Compound, System, Functional, Remark, "Vertical luminescence energy for conduction-band electron capture, initial defect charge +3 [eV]"
baddeleyite-type hafnium(IV) oxide, "V_{O}-N_{O} complex, on the O site with 3 Hf neighbours at a mean 2.08 Å and the O site with 3 Hf neighbours at a mean 2.08 Å, net spin 0 μB at charge +3 and 1 μB at charge +2, in a metastable form at charge +3", HSE06, a lower electronic state was found; one charge is never the lowest (negative U); such energies were too low in their lab check, 0.75